Calculated properties

Compound & System & Theory & Remark & Stable defect charge at E_F − E_V = 0, with E_V that of Si0.75Ge0.25 [e] & Stable charge state at the CBM of Si0.75Ge0.25 [e] \\
\hline
a Si vacancy with added 3 H near the interface of pseudomorphic Si0.75Ge0.25 on Si(001) & 3.4 Å into the Si from interface 1 & HSE06 & one site in one model; shallow levels aren't counted & 0.00 & -1 \\